ZrTi$_3$S$_2$O$_6$ (C2/m) was studied in r2SCAN+rVV10 (remark: doubtful: it includes the strain energy of another functional's geometry), where its ΔE$_{mix}$ vs. Cmmm ZrTi$_3$O$_8$ and Cmmm ZrTi$_3$S$_8$ equals 191.9 meV per atom.
ZrTi$_3$S$_5$O$_3$ (Amm2) was studied in PBE+U (remark: doubtful: the cell and its end members may not have kept one structure), where its ΔE$_{mix}$ vs. Cmmm ZrTi$_3$O$_8$ and Cmmm ZrTi$_3$S$_8$ equals 123.9 meV per atom.